Calculated properties

## thermal ALD of W on W(110) from WF6, then SiH4, doses: 10 Pa for 2 s then 100 Pa for 10 s, with 5 s purges
a mean-field microkinetic model on optB88-vdW//rev-vdW-DF2 (worse than guessing on published processes) results
remark: this model missed its lab check; some by-products' volatility is assumed; self-limited growth, with solid WSi2 favoured
net W growth per cycle (100 °C): 4.8 atoms/nm²